Relaxed structures from a DFT study of these cases:
- bis(cyclopentadienyl)dimethylhafnium adsorbed on a full inhibitor layer of (dimethylamino)trimethylsilane (bound by SiMe3(NMe2) → SiC5H14N* + ½ H2; 1.9 per nm²) on bare Ru(0001)
- the reaction HfCp2Me2 → C12H15Hf* + H* (by C-H scission; HfCp2Me2 = bis(cyclopentadienyl)dimethylhafnium) at a full inhibitor layer of (dimethylamino)trimethylsilane (bound by SiMe3(NMe2) → SiC5H14N* + ½ H2; 1.9 per nm²) on bare Ru(0001)
- the reaction [C5H14NSi]* + HfCp2Me2 → Me* + [C5H14NSi]Hf(C5H5)2Me* (HfCp2Me2 = bis(cyclopentadienyl)dimethylhafnium) at a full inhibitor layer of (dimethylamino)trimethylsilane (bound by SiMe3(NMe2) → SiC5H14N* + ½ H2; 1.9 per nm²) on bare Ru(0001)
- bis(cyclopentadienyl)dimethylhafnium adsorbed on a full inhibitor layer of (dimethylamino)trimethylsilane (bound by SiMe3(NMe2) → SiC5H14N* + ½ H2; 1.9 per nm²), less one molecule per cell, on bare Ru(0001)
- the reaction HfCp2Me2 → C12H15Hf* + H* (by C-H scission; HfCp2Me2 = bis(cyclopentadienyl)dimethylhafnium) at a full inhibitor layer of (dimethylamino)trimethylsilane (bound by SiMe3(NMe2) → SiC5H14N* + ½ H2; 1.9 per nm²), less one molecule per cell, on bare Ru(0001)
- the reaction [C5H14NSi]* + HfCp2Me2 → Me* + [C5H14NSi]Hf(C5H5)2Me* (HfCp2Me2 = bis(cyclopentadienyl)dimethylhafnium) at a full inhibitor layer of (dimethylamino)trimethylsilane (bound by SiMe3(NMe2) → SiC5H14N* + ½ H2; 1.9 per nm²), less one molecule per cell, on bare Ru(0001)

They can include metastable forms and reference structures, such as a clean host or a free molecule. Learned potentials proposed many of the starting structures, and made any amorphous part.

A slab (C27H58HfN3Ru100Si3), relaxed in r2SCAN+rVV10 with the first 50 atoms held:
192
Lattice="13.485 0 0 -6.7425 11.6784 0 0 0 30" pbc="T T F"
Ru 0 1.557 6
Ru 2.697 1.557 6
Ru 5.394 1.557 6
Ru 8.091 1.557 6
Ru 10.788 1.557 6
Ru -1.349 3.893 6
Ru 1.348 3.893 6
Ru 4.045 3.893 6
Ru 6.742 3.893 6
Ru 9.439 3.893 6
Ru -2.697 6.229 6
Ru 0 6.229 6
Ru 2.697 6.229 6
Ru 5.394 6.229 6
Ru 8.091 6.229 6
Ru -4.046 8.564 6
Ru -1.349 8.564 6
Ru 1.348 8.564 6
Ru 4.045 8.564 6
Ru 6.742 8.564 6
Ru -5.394 10.9 6
Ru -2.697 10.9 6
Ru 0 10.9 6
Ru 2.697 10.9 6
Ru 5.394 10.9 6
Ru 1.348 0.779 8.126
Ru 4.045 0.779 8.126
Ru 6.742 0.779 8.126
Ru 9.439 0.779 8.126
Ru 12.136 0.779 8.126
Ru 0 3.114 8.126
Ru 2.697 3.114 8.126
Ru 5.394 3.114 8.126
Ru 8.091 3.114 8.126
Ru 10.788 3.114 8.126
Ru -1.349 5.45 8.126
Ru 1.348 5.45 8.126
Ru 4.045 5.45 8.126
Ru 6.742 5.45 8.126
Ru 9.439 5.45 8.126
Ru -2.697 7.786 8.126
Ru 0 7.786 8.126
Ru 2.697 7.786 8.126
Ru 5.394 7.786 8.126
Ru 8.091 7.786 8.126
Ru -4.046 10.121 8.126
Ru -1.349 10.121 8.126
Ru 1.348 10.121 8.126
Ru 4.045 10.121 8.126
Ru 6.742 10.121 8.126
Ru 0.008 1.552 10.236
Ru 2.691 1.557 10.241
Ru 5.407 1.554 10.249
Ru 10.789 1.561 10.247
Ru -1.353 3.891 10.241
Ru 1.355 3.899 10.238
Ru 4.05 3.891 10.243
Ru -2.694 6.222 10.249
Ru 0.003 6.23 10.224
Ru 4.043 8.559 10.246
Ru 6.737 8.569 10.238
Ru -5.391 10.916 10.224
Ru 8.081 1.547 10.258
Ru 6.742 3.901 10.253
Ru 9.439 3.889 10.25
Ru 2.696 6.223 10.261
Ru 5.403 6.231 10.263
Ru 8.076 6.23 10.259
Ru -4.057 8.568 10.259
Ru -1.343 8.566 10.263
Ru 1.346 8.565 10.272
Ru -2.687 10.897 10.259
Ru 0.012 10.895 10.274
Ru 2.688 10.894 10.253
Ru 5.398 10.899 10.25
Ru 4.06 0.8 12.277
Ru 9.476 0.808 12.279
Ru 12.107 0.793 12.278
Ru 0.002 3.077 12.284
Ru 2.713 3.115 12.281
Ru 5.359 3.112 12.278
Ru 8.122 3.103 12.285
Ru 10.787 3.1 12.293
Ru -1.327 5.425 12.319
Ru 1.355 5.448 12.348
Ru 4.029 5.432 12.292
Ru 9.448 5.451 12.309
Ru -0.002 7.748 12.327
Ru 8.123 7.739 12.332
Ru -2.716 7.81 12.293
Ru 2.746 7.776 12.292
Ru 5.377 7.8 12.291
Ru -4.04 10.148 12.325
Ru -1.355 10.105 12.305
Ru 4.074 10.104 12.276
Ru 6.753 10.136 12.309
Ru 1.36 0.765 12.367
Ru 6.74 0.774 12.376
Ru 6.704 5.441 12.411
Ru 1.396 10.096 12.408
C -0.046 6.174 14.009
C 9.113 6.965 14.101
C -5.358 11.134 14.095
H 9.496 5.883 14.217
H -0.966 5.599 14.325
H -4.465 10.42 14.254
H 7.221 10.485 14.286
H -0.583 2.837 14.417
H -0.187 7.2 14.414
C 6.825 0.873 14.532
H 0.829 5.715 14.518
H -3.54 7.563 14.534
H 1.207 2.931 14.612
H -1.529 9.406 14.593
H 3.811 10.447 14.631
H 9.595 0.262 14.719
H 12.487 0.414 14.653
N 6.69 5.427 14.745
H 7.679 1.507 14.806
H 6.651 3.338 14.805
H 2.768 8.302 14.848
H 5.852 8.513 14.824
N 1.721 10.134 14.787
H 5.931 1.391 14.898
H 8.283 4.019 14.854
H 4.753 4.624 14.926
H 4.804 6.389 14.928
H 3.9 0.686 14.952
H 3.264 2.295 15.048
C 0.256 2.807 15.143
C 2.929 10.915 15.1
C 7.256 4.147 15.212
C 5.316 5.495 15.285
Si 7.682 6.833 15.295
H 1.055 8.189 15.283
H 10.992 3.543 15.431
C 1.943 8.804 15.376
Si 0.277 10.988 15.458
C 3.272 1.339 15.578
C 6.537 8.265 15.642
C -1.188 9.828 15.55
Si 1.639 0.454 15.662
C 12.479 0.767 15.697
H 0.153 3.763 15.726
H 11.567 1.338 15.837
H 7.142 9.15 15.838
N 0.208 1.594 15.979
H -2.03 10.381 15.979
H -0.975 8.988 16.221
H 3.105 10.944 16.188
H 7.244 4.078 16.31
H 5.324 5.483 16.387
H -1.384 5.766 16.44
H 2.215 8.887 16.44
H 5.726 11.586 16.368
H 3.777 1.454 16.54
C 11.106 3.769 16.488
H 2.561 3.943 16.498
H 5.96 8.051 16.547
H -4.385 10.149 16.906
C -1.785 4.946 17.017
H 9.076 5.587 16.99
C 8.371 6.418 17.002
C -5.038 10.992 17.156
C 0.651 11.361 17.278
H 8.142 0.469 17.396
H 8.903 7.296 17.385
H -6.003 10.578 17.449
H 10.209 2.007 17.505
C 2.108 3.915 17.479
C 10.683 2.975 17.57
H 1.139 5.913 17.618
H 6.474 0.045 17.749
Hf -0.263 3.097 17.722
H 7.577 6.184 17.719
H 0.982 10.487 17.847
H -4.611 11.482 18.033
C 1.354 4.955 18.069
H 2.63 1.885 18.232
C 2.148 2.834 18.39
C -1.895 4.889 18.426
H 12.017 0.656 18.538
C 10.993 3.661 18.773
C -0.661 1.257 18.97
H 0.221 0.62 19.055
H -1.575 5.656 19.111
C 0.954 4.521 19.36
C 1.441 3.212 19.554
H 10.789 3.307 19.771
H 12.511 1.508 19.988
H 0.396 5.096 20.081
H 1.294 2.602 20.43

A slab (C15H42N3Ru100Si3), relaxed in r2SCAN+rVV10 with the first 50 atoms held:
163
Lattice="13.485 0 0 -6.7425 11.6784 0 0 0 25" pbc="T T F"
Ru 0 1.557 6
Ru 2.697 1.557 6
Ru 5.394 1.557 6
Ru 8.091 1.557 6
Ru 10.788 1.557 6
Ru -1.349 3.893 6
Ru 1.348 3.893 6
Ru 4.045 3.893 6
Ru 6.742 3.893 6
Ru 9.439 3.893 6
Ru -2.697 6.229 6
Ru 0 6.229 6
Ru 2.697 6.229 6
Ru 5.394 6.229 6
Ru 8.091 6.229 6
Ru -4.046 8.564 6
Ru -1.349 8.564 6
Ru 1.348 8.564 6
Ru 4.045 8.564 6
Ru 6.742 8.564 6
Ru -5.394 10.9 6
Ru -2.697 10.9 6
Ru 0 10.9 6
Ru 2.697 10.9 6
Ru 5.394 10.9 6
Ru 1.348 0.779 8.126
Ru 4.045 0.779 8.126
Ru 6.742 0.779 8.126
Ru 9.439 0.779 8.126
Ru 12.136 0.779 8.126
Ru 0 3.114 8.126
Ru 2.697 3.114 8.126
Ru 5.394 3.114 8.126
Ru 8.091 3.114 8.126
Ru 10.788 3.114 8.126
Ru -1.349 5.45 8.126
Ru 1.348 5.45 8.126
Ru 4.045 5.45 8.126
Ru 6.742 5.45 8.126
Ru 9.439 5.45 8.126
Ru -2.697 7.786 8.126
Ru 0 7.786 8.126
Ru 2.697 7.786 8.126
Ru 5.394 7.786 8.126
Ru 8.091 7.786 8.126
Ru -4.046 10.121 8.126
Ru -1.349 10.121 8.126
Ru 1.348 10.121 8.126
Ru 4.045 10.121 8.126
Ru 6.742 10.121 8.126
Ru 0.003 1.558 10.246
Ru 2.691 1.558 10.238
Ru 5.404 1.554 10.246
Ru -1.349 3.895 10.244
Ru 1.35 3.893 10.247
Ru 4.047 3.893 10.249
Ru -2.689 6.224 10.25
Ru 4.043 8.562 10.248
Ru 6.735 8.57 10.238
Ru -5.391 10.916 10.226
Ru 8.081 1.544 10.257
Ru 10.79 1.559 10.253
Ru 6.741 3.904 10.251
Ru 9.443 3.888 10.255
Ru 0.001 6.227 10.251
Ru 2.697 6.221 10.257
Ru 5.404 6.233 10.26
Ru 8.076 6.23 10.253
Ru -4.056 8.567 10.253
Ru -1.342 8.561 10.261
Ru 1.349 8.562 10.256
Ru -2.69 10.896 10.258
Ru 0.01 10.894 10.275
Ru 2.688 10.896 10.253
Ru 5.394 10.901 10.267
Ru 4.063 0.803 12.277
Ru 9.471 0.81 12.284
Ru 12.102 0.784 12.299
Ru 0.003 3.126 12.317
Ru 2.704 3.111 12.289
Ru 5.36 3.109 12.276
Ru 8.121 3.099 12.282
Ru 10.783 3.108 12.295
Ru -1.315 5.442 12.297
Ru 1.355 5.445 12.297
Ru 4.031 5.439 12.295
Ru 9.465 5.456 12.307
Ru 0.001 7.743 12.293
Ru 8.128 7.736 12.326
Ru -2.693 7.785 12.303
Ru 2.72 7.753 12.289
Ru 5.381 7.805 12.29
Ru -4.053 10.149 12.322
Ru -1.358 10.103 12.31
Ru 4.066 10.105 12.289
Ru 6.756 10.136 12.32
Ru 1.365 0.771 12.355
Ru 6.742 0.776 12.364
Ru 6.704 5.446 12.41
Ru 1.378 10.085 12.397
C -5.33 11.115 14.04
C 9.154 6.948 14.067
H 9.544 5.863 14.191
H -4.449 10.396 14.236
H 7.231 10.493 14.269
H -0.325 2.976 14.362
C 6.871 0.872 14.508
H -3.494 7.537 14.503
H -1.72 9.522 14.455
H 3.681 10.03 14.618
H 11.978 0.789 14.668
N 6.707 5.434 14.719
N 1.561 9.967 14.692
H 7.753 1.461 14.795
H 6.588 3.345 14.77
H 8.247 3.966 14.816
H 2.381 8.017 14.764
H 5.998 1.417 14.888
H 3 2.479 14.929
H 4.736 4.705 14.902
H 4.861 6.469 14.928
H 0.613 8.071 14.851
H 5.976 8.539 14.882
H 2.899 11.608 14.881
C 2.847 10.544 15.128
C 7.226 4.129 15.177
C 1.526 8.574 15.176
H 3.933 1.04 15.275
C 5.335 5.548 15.266
Si 7.751 6.8 15.294
C 0.044 2.874 15.428
C -1.365 9.939 15.414
Si 0.204 10.951 15.391
H 0.999 3.387 15.501
Si 1.553 0.538 15.588
C 3.067 1.623 15.606
C 12.338 0.831 15.726
C 6.667 8.261 15.683
N 0.126 1.503 15.83
H -2.169 10.573 15.799
H 7.312 9.12 15.874
H -0.71 3.415 16.014
H -1.261 9.084 16.09
H 5.657 11.48 16.09
H 2.99 10.413 16.21
H 11.565 1.362 16.295
H 7.215 4.054 16.273
H 1.595 8.536 16.274
H 5.347 5.519 16.366
H 3.268 1.982 16.62
H 6.102 8.063 16.6
H 9.219 5.494 16.865
C 8.502 6.313 16.948
H -4.328 10.299 16.956
C -5.054 11.104 17.101
C 0.597 11.227 17.214
H 9.039 7.18 17.347
H 8.18 0.23 17.364
H -6.005 10.646 17.379
H 6.463 0.01 17.679
H 7.747 6.035 17.689
H 0.803 10.304 17.763
H 2.02 0.026 17.952

A slab (C22H44HfN2Ru100Si2), relaxed in r2SCAN+rVV10 with the first 50 atoms held:
171
Lattice="13.485 0 0 -6.7425 11.6784 0 0 0 27.5" pbc="T T F"
Ru 0 1.557 6
Ru 2.697 1.557 6
Ru 5.394 1.557 6
Ru 8.091 1.557 6
Ru 10.788 1.557 6
Ru -1.349 3.893 6
Ru 1.348 3.893 6
Ru 4.045 3.893 6
Ru 6.742 3.893 6
Ru 9.439 3.893 6
Ru -2.697 6.229 6
Ru 0 6.229 6
Ru 2.697 6.229 6
Ru 5.394 6.229 6
Ru 8.091 6.229 6
Ru -4.046 8.564 6
Ru -1.349 8.564 6
Ru 1.348 8.564 6
Ru 4.045 8.564 6
Ru 6.742 8.564 6
Ru -5.394 10.9 6
Ru -2.697 10.9 6
Ru 0 10.9 6
Ru 2.697 10.9 6
Ru 5.394 10.9 6
Ru 1.348 0.779 8.126
Ru 4.045 0.779 8.126
Ru 6.742 0.779 8.126
Ru 9.439 0.779 8.126
Ru 12.136 0.779 8.126
Ru 0 3.114 8.126
Ru 2.697 3.114 8.126
Ru 5.394 3.114 8.126
Ru 8.091 3.114 8.126
Ru 10.788 3.114 8.126
Ru -1.349 5.45 8.126
Ru 1.348 5.45 8.126
Ru 4.045 5.45 8.126
Ru 6.742 5.45 8.126
Ru 9.439 5.45 8.126
Ru -2.697 7.786 8.126
Ru 0 7.786 8.126
Ru 2.697 7.786 8.126
Ru 5.394 7.786 8.126
Ru 8.091 7.786 8.126
Ru -4.046 10.121 8.126
Ru -1.349 10.121 8.126
Ru 1.348 10.121 8.126
Ru 4.045 10.121 8.126
Ru 6.742 10.121 8.126
Ru 8.083 1.55 10.243
Ru 5.394 1.555 10.25
Ru 4.054 3.898 10.233
Ru 6.744 3.897 10.25
Ru 9.448 3.898 10.203
Ru 2.688 6.231 10.246
Ru 5.398 6.235 10.24
Ru 4.041 8.572 10.24
Ru 6.745 8.552 10.229
Ru -5.399 10.914 10.244
Ru -0.001 1.566 10.251
Ru 2.683 1.561 10.255
Ru 10.797 1.562 10.264
Ru -1.336 3.892 10.273
Ru 1.344 3.89 10.254
Ru -2.715 6.223 10.271
Ru -0.004 6.227 10.25
Ru 8.093 6.222 10.263
Ru -4.043 8.54 10.26
Ru -1.346 8.563 10.26
Ru 1.342 8.575 10.255
Ru -2.686 10.887 10.261
Ru 0.002 10.88 10.267
Ru 2.694 10.894 10.256
Ru 5.391 10.915 10.259
Ru 1.384 0.778 12.341
Ru 4.052 0.811 12.273
Ru 6.734 0.807 12.272
Ru 9.48 0.775 12.276
Ru 12.13 0.779 12.295
Ru 2.75 3.143 12.285
Ru 5.395 3.075 12.271
Ru 8.083 3.101 12.295
Ru 10.797 3.113 12.298
Ru -1.322 5.464 12.284
Ru 1.351 5.478 12.289
Ru 3.989 5.483 12.267
Ru -2.686 7.74 12.338
Ru 0.009 7.763 12.299
Ru 2.707 7.764 12.278
Ru 5.342 7.799 12.273
Ru -4.036 10.109 12.266
Ru 4.076 10.133 12.285
Ru 6.713 10.094 12.297
Ru 0.046 3.121 12.421
Ru 9.423 5.423 12.426
Ru 6.69 5.466 12.37
Ru 8.096 7.84 12.42
Ru -1.333 10.144 12.368
Ru 1.391 10.147 12.404
H 5.518 4.981 13.877
H 8.416 3.199 14.103
C 9.239 4.035 14.053
C 7.903 9.112 14.11
H 6.983 9.82 14.151
H 10.19 3.472 14.26
H -4.702 9.762 14.312
C 1.879 0.623 14.424
H -2.216 8.131 14.398
H 9.437 0.566 14.493
H 3.466 3.83 14.503
C -1.313 10.535 14.494
H 2.886 0.21 14.618
C 6.141 5.506 14.681
H 0.189 7.395 14.718
H 5.387 7.618 14.659
N 1.629 10.415 14.696
H -1.277 11.625 14.669
H 7.677 0.748 14.778
N 0.349 3.157 14.815
Hf 8.441 6.482 14.782
H 3.724 10.162 14.763
H -5.575 11.582 14.844
H 1.431 4.98 14.856
H -0.312 5.157 14.948
H -2.118 5.498 14.873
H 2.8 8.655 14.89
H -2.264 10.216 14.933
C 8.559 0.156 15.037
H 12.459 1.575 15.114
H -1.735 3.188 15.063
H 9.043 4.372 15.107
H 7.708 8.699 15.125
C 5.907 6.819 15.184
C -2.788 7.586 15.157
C 2.82 9.702 15.194
C 0.521 4.545 15.282
Si 1.758 2.169 15.393
C -0.882 2.616 15.421
C 3.295 3.228 15.408
H 4.17 2.579 15.516
C -2.651 6.218 15.472
Si 0.089 9.816 15.454
H 6.99 3.709 15.683
C 6.761 4.763 15.73
C 0.263 7.969 15.653
H 8.776 0.278 16.109
H 1.231 7.729 16.1
C -3.582 8.179 16.169
H -3.846 9.223 16.244
H 3.271 3.924 16.253
H -0.513 7.603 16.328
H 2.894 9.772 16.291
H 0.58 4.6 16.38
H -0.852 2.679 16.516
C 6.457 6.901 16.473
C -3.375 5.959 16.656
C 6.961 5.619 16.819
C -3.941 7.18 17.091
H 6.465 7.777 17.106
C 1.463 1.748 17.209
H 10.024 5.003 17.151
C 0.041 10.478 17.221
H -0.094 11.561 17.262
H 0.664 1.018 17.352
H 2.386 1.302 17.592
H -0.82 10.026 17.723
H 1.246 2.621 17.831
H 7.418 5.352 17.76
H 0.927 10.22 17.808
H 8.937 7.325 17.971

A slab (C22H44HfN2Ru100Si2), relaxed in r2SCAN+rVV10 with the first 50 atoms held:
171
Lattice="13.485 0 0 -6.7425 11.6784 0 0 0 27.5" pbc="T T F"
Ru 0 1.557 6
Ru 2.697 1.557 6
Ru 5.394 1.557 6
Ru 8.091 1.557 6
Ru 10.788 1.557 6
Ru -1.349 3.893 6
Ru 1.348 3.893 6
Ru 4.045 3.893 6
Ru 6.742 3.893 6
Ru 9.439 3.893 6
Ru -2.697 6.229 6
Ru 0 6.229 6
Ru 2.697 6.229 6
Ru 5.394 6.229 6
Ru 8.091 6.229 6
Ru -4.046 8.564 6
Ru -1.349 8.564 6
Ru 1.348 8.564 6
Ru 4.045 8.564 6
Ru 6.742 8.564 6
Ru -5.394 10.9 6
Ru -2.697 10.9 6
Ru 0 10.9 6
Ru 2.697 10.9 6
Ru 5.394 10.9 6
Ru 1.348 0.779 8.126
Ru 4.045 0.779 8.126
Ru 6.742 0.779 8.126
Ru 9.439 0.779 8.126
Ru 12.136 0.779 8.126
Ru 0 3.114 8.126
Ru 2.697 3.114 8.126
Ru 5.394 3.114 8.126
Ru 8.091 3.114 8.126
Ru 10.788 3.114 8.126
Ru -1.349 5.45 8.126
Ru 1.348 5.45 8.126
Ru 4.045 5.45 8.126
Ru 6.742 5.45 8.126
Ru 9.439 5.45 8.126
Ru -2.697 7.786 8.126
Ru 0 7.786 8.126
Ru 2.697 7.786 8.126
Ru 5.394 7.786 8.126
Ru 8.091 7.786 8.126
Ru -4.046 10.121 8.126
Ru -1.349 10.121 8.126
Ru 1.348 10.121 8.126
Ru 4.045 10.121 8.126
Ru 6.742 10.121 8.126
Ru 0.002 1.567 10.249
Ru 4.045 3.9 10.242
Ru 6.745 3.899 10.245
Ru 9.449 3.9 10.249
Ru 5.386 6.23 10.24
Ru 8.098 6.225 10.236
Ru -2.683 10.892 10.248
Ru 2.692 1.565 10.251
Ru 5.396 1.56 10.25
Ru 8.09 1.561 10.252
Ru 10.783 1.554 10.26
Ru -1.343 3.893 10.251
Ru 1.345 3.887 10.261
Ru -2.701 6.215 10.256
Ru 0 6.221 10.255
Ru 2.691 6.226 10.259
Ru -4.049 8.558 10.252
Ru -1.344 8.562 10.251
Ru 1.347 8.571 10.263
Ru 4.038 8.565 10.255
Ru 6.735 8.568 10.251
Ru -5.396 10.915 10.251
Ru 0.009 10.89 10.253
Ru 2.688 10.89 10.258
Ru 5.388 10.902 10.257
Ru 1.345 0.749 12.333
Ru 4.06 0.794 12.277
Ru 6.732 0.824 12.277
Ru 9.459 0.794 12.294
Ru 12.104 0.757 12.276
Ru 2.737 3.13 12.311
Ru 5.391 3.099 12.286
Ru 8.101 3.07 12.283
Ru 10.777 3.108 12.289
Ru 6.73 5.422 12.318
Ru -1.341 5.45 12.289
Ru 1.361 5.467 12.291
Ru 4.013 5.451 12.297
Ru 2.714 7.749 12.298
Ru -2.659 7.766 12.276
Ru -0.005 7.751 12.308
Ru 5.334 7.816 12.302
Ru 8.105 7.804 12.326
Ru -4.052 10.129 12.278
Ru -1.372 10.139 12.338
Ru 4.076 10.12 12.298
Ru 6.724 10.13 12.294
Ru -0.008 3.102 12.402
Ru 1.349 10.133 12.4
Ru 9.456 5.444 12.458
C 7.01 6.872 14.271
C 1.319 0.308 14.427
C 7.126 5.408 14.446
C -1.691 10.374 14.441
H 3.021 3.529 14.545
C 8.572 5.101 14.52
C 9.313 6.352 14.526
H 0.176 7.304 14.544
H 6.092 7.411 14.496
C 8.348 7.477 14.452
H 9.202 0.401 14.643
N -0.104 2.99 14.704
H 11.262 3.037 14.656
N 1.345 10.275 14.698
H -6.258 11.329 14.719
H -1.854 11.424 14.73
H 7.445 0.624 14.81
H 11.958 1.411 14.822
H -2.575 9.809 14.782
H -4.495 11.493 14.76
H 8.941 4.165 14.91
H 0.936 4.826 14.934
H 6.347 4.772 14.857
H -0.828 4.96 14.884
H -3.177 6.469 14.928
H 2.409 8.451 14.927
H 8.522 8.456 14.89
H 3.414 9.907 14.895
C -1.413 2.457 15.129
C 1.548 11.677 15.116
Si 1.216 1.904 15.349
C 0.006 4.353 15.259
C 2.466 9.491 15.259
C 2.801 2.888 15.416
C -0.19 7.823 15.447
Si -0.249 9.686 15.365
H 3.652 2.208 15.523
H -1.199 7.451 15.647
H 8.417 0.073 16.204
H 11.951 2.53 16.219
H 4.645 6.622 16.192
H 5.953 8.972 16.196
H 2.786 3.559 16.282
H 0.454 7.5 16.271
H -0.038 4.342 16.359
H 2.466 9.528 16.358
Hf 7.764 6.415 16.606
C 5.347 6.957 16.945
C 6.039 8.197 16.947
H 7.376 3.609 17.027
H -3.525 8.217 17.015
C 0.778 1.542 17.147
H -0.07 0.86 17.242
H 9.084 4.014 17.182
H -2.985 6.549 17.204
C -0.333 10.254 17.159
H -0.494 11.329 17.252
C 8.072 4.356 17.431
C -3.805 7.241 17.432
H 1.642 1.05 17.605
H -1.19 9.754 17.621
H 0.565 2.436 17.74
H 0.549 9.988 17.748
C 5.748 6.235 18.092
C 6.865 8.234 18.091
H 5.419 5.244 18.365
H 7.534 9.036 18.364
H 7.98 4.32 18.521
H -3.831 7.357 18.52
C 6.69 7.02 18.793
H 7.216 6.727 19.69

A slab (C22H44HfN2Ru100Si2), relaxed in r2SCAN+rVV10 with the first 50 atoms held:
171
Lattice="13.485 0 0 -6.7425 11.6784 0 0 0 27.5" pbc="T T F"
Ru 0 1.557 6
Ru 2.697 1.557 6
Ru 5.394 1.557 6
Ru 8.091 1.557 6
Ru 10.788 1.557 6
Ru -1.349 3.893 6
Ru 1.348 3.893 6
Ru 4.045 3.893 6
Ru 6.742 3.893 6
Ru 9.439 3.893 6
Ru -2.697 6.229 6
Ru 0 6.229 6
Ru 2.697 6.229 6
Ru 5.394 6.229 6
Ru 8.091 6.229 6
Ru -4.046 8.564 6
Ru -1.349 8.564 6
Ru 1.348 8.564 6
Ru 4.045 8.564 6
Ru 6.742 8.564 6
Ru -5.394 10.9 6
Ru -2.697 10.9 6
Ru 0 10.9 6
Ru 2.697 10.9 6
Ru 5.394 10.9 6
Ru 1.348 0.779 8.126
Ru 4.045 0.779 8.126
Ru 6.742 0.779 8.126
Ru 9.439 0.779 8.126
Ru 12.136 0.779 8.126
Ru 0 3.114 8.126
Ru 2.697 3.114 8.126
Ru 5.394 3.114 8.126
Ru 8.091 3.114 8.126
Ru 10.788 3.114 8.126
Ru -1.349 5.45 8.126
Ru 1.348 5.45 8.126
Ru 4.045 5.45 8.126
Ru 6.742 5.45 8.126
Ru 9.439 5.45 8.126
Ru -2.697 7.786 8.126
Ru 0 7.786 8.126
Ru 2.697 7.786 8.126
Ru 5.394 7.786 8.126
Ru 8.091 7.786 8.126
Ru -4.046 10.121 8.126
Ru -1.349 10.121 8.126
Ru 1.348 10.121 8.126
Ru 4.045 10.121 8.126
Ru 6.742 10.121 8.126
Ru 8.09 1.562 10.25
Ru 4.05 3.9 10.246
Ru 9.438 3.894 10.245
Ru 8.089 6.23 10.248
Ru -1.346 8.562 10.236
Ru 4.041 8.567 10.246
Ru 6.74 8.562 10.248
Ru -2.684 10.89 10.243
Ru 0.001 1.566 10.252
Ru 2.691 1.563 10.257
Ru 5.395 1.563 10.255
Ru 10.784 1.555 10.256
Ru -1.339 3.892 10.259
Ru 1.342 3.89 10.262
Ru 6.741 3.896 10.251
Ru -2.698 6.225 10.259
Ru 0.001 6.223 10.251
Ru 2.694 6.227 10.261
Ru 5.394 6.227 10.251
Ru -4.048 8.561 10.255
Ru 1.345 8.574 10.263
Ru -5.396 10.915 10.258
Ru 0.007 10.889 10.253
Ru 2.688 10.889 10.257
Ru 5.388 10.901 10.254
Ru 1.342 0.749 12.335
Ru 4.055 0.786 12.282
Ru 6.741 0.822 12.277
Ru 9.459 0.794 12.294
Ru 12.106 0.754 12.279
Ru 2.733 3.135 12.317
Ru 5.401 3.092 12.29
Ru 8.099 3.094 12.294
Ru 10.749 3.13 12.294
Ru -1.371 5.46 12.29
Ru 1.366 5.47 12.292
Ru 4.018 5.473 12.293
Ru 9.467 5.459 12.295
Ru -2.709 7.759 12.291
Ru -0.008 7.761 12.31
Ru 2.71 7.756 12.292
Ru 5.375 7.807 12.294
Ru 8.103 7.805 12.293
Ru -4.065 10.099 12.288
Ru -1.38 10.142 12.337
Ru 4.075 10.121 12.298
Ru 6.739 10.083 12.302
Ru -0.012 3.107 12.399
Ru 6.741 5.444 12.354
Ru 1.351 10.136 12.402
H 7.026 6.204 14.214
C 1.323 0.374 14.441
C -1.666 10.5 14.426
H 3.011 3.622 14.478
H 0.148 7.341 14.465
H 9.247 0.365 14.648
N -0.113 3.028 14.689
H 11.25 3.022 14.665
N 1.348 10.263 14.686
H -6.262 11.407 14.732
H -1.742 11.566 14.695
H 7.495 0.625 14.823
H 11.992 1.412 14.811
H 7.373 4.451 14.774
H 5.648 5.073 14.796
C 6.711 5.317 14.837
H -2.584 10.01 14.789
H -4.501 11.545 14.774
H 0.876 4.894 14.903
H -0.895 4.979 14.877
H 5.049 7.774 14.889
H 2.365 8.411 14.905
H 3.41 9.841 14.884
C -1.405 2.46 15.122
H 9.612 5.3 15.122
H -4.277 7.936 15.084
C 1.585 11.656 15.119
C -0.038 4.397 15.238
C 2.45 9.448 15.241
Si 1.233 1.98 15.337
C -0.292 7.848 15.347
Si -0.266 9.712 15.333
C 2.811 2.978 15.356
H -1.324 7.496 15.435
H 3.671 2.309 15.454
C 9.467 5.921 15.999
C -4.224 7.324 15.979
C 5.229 7.747 15.96
H 8.458 0.035 16.208
H 11.969 2.521 16.214
H 2.809 3.656 16.216
H 0.274 7.47 16.206
H 6.708 9.379 16.237
H -0.07 4.388 16.338
H 2.454 9.475 16.34
H 3.965 6.046 16.622
C 6.107 8.593 16.671
Hf 7.124 6.333 16.819
C 4.647 6.845 16.877
C -0.332 10.219 17.147
C 0.842 1.656 17.154
H 0.02 0.949 17.285
C 9.442 5.494 17.343
C -4.356 7.761 17.317
H -0.462 11.295 17.278
H 1.733 1.206 17.604
H -4.526 8.78 17.631
H -1.202 9.728 17.593
H 0.615 2.558 17.729
H 7.25 3.672 17.698
H 9.546 4.478 17.691
H 0.544 9.907 17.723
H 5.603 4.242 17.982
C 6.06 8.213 18.04
C 6.66 4.522 18.058
C 9.219 6.631 18.161
C 5.154 7.135 18.163
H 6.616 8.665 18.848
H 6.888 4.633 19.125
H 4.915 6.608 19.074
H 9.134 6.63 19.238
